According to r2SCAN meta-GGA, Bi migration by the vacancy mechanism in TaSi2 (P6222) (on Si's site, paired with a vacancy of Si) (remark: not checked against measurements) has an Eb(solute–vacancy), with Eb > 0 for attraction of 1.00 eV.

According to RPBE on r²SCAN geometries, Ir diffusion via vacancies in cubic AuAl₂ (Fm3̄m) (on Al's site, paired with a vacancy of Al) (remark: not checked against measurements) has an Eb(solute–vacancy), with Eb > 0 for attraction of 1.36 eV.